Simulation summary

Task: estimate the HSE06 result for O6 Sr1 Ta1 U1 [P-31c, no. 163].
Answer: maximum magnitude of the atomic-sphere moment μ(U) 0.89 μ_B

Task: estimate the HSE06 result for LiFe5O8 [P4332].
Answer: maximum magnitude of the atomic-sphere moment μ(Fe) 3.97 μ_B and maximum magnitude of the atomic-sphere moment μ(O) 0.10 μ_B

Task: estimate the HSE06 result for NaGa2I8 [C2/m].
Answer: maximum magnitude of the atomic-sphere moment μ(I) 0.14 μ_B

Q: What does HSE06 give for CuC10O2N2H8S2 [P-1, no. 2]?
A: The maximum magnitude of the atomic-sphere moment μ(Cu) is 0.64 μ_B.

Task: estimate the HSE06 result for Cu1 Na1 P1 S4 [I4/mcm, no. 140].
Answer: maximum magnitude of the atomic-sphere moment μ(Cu) 0.44 μ_B

Task: estimate the HSE06 result for K3BaCe2O6 [C2/m].
Answer: maximum magnitude of the atomic-sphere moment μ(Ce) 0.89 μ_B

Task: estimate the HSE06 result for Ba8 Cu12 La4 O27 [C2/m, no. 12].
Answer: maximum magnitude of the atomic-sphere moment μ(Cu) 0.68 μ_B

Q: What does HSE06 give for C14H26MnO20S2 [P-1, no. 2]?
A: The maximum magnitude of the atomic-sphere moment μ(Mn) is 4.30 μ_B.

Task: estimate the HSE06 result for Na2 Ni1 O8 Se2 [P-1, no. 2].
Answer: maximum magnitude of the atomic-sphere moment μ(Ni) 1.72 μ_B

Task: estimate the HSE06 result for Fe3 O14 P4 Pb1 [P21/c, no. 14].
Answer: maximum magnitude of the atomic-sphere moment μ(Fe) 3.51 μ_B

Q: What does HSE06 give for Ba1 Mn1 O8 S2 [C2/m, no. 12]?
A: The maximum magnitude of the atomic-sphere moment μ(Mn) is 4.25 μ_B.

Task: estimate the HSE06 result for Li4 O6 Pt1 Rh1 [C2, no. 5].
Answer: maximum magnitude of the atomic-sphere moment μ(Rh) 0.58 μ_B and maximum magnitude of the atomic-sphere moment μ(O) 0.10 μ_B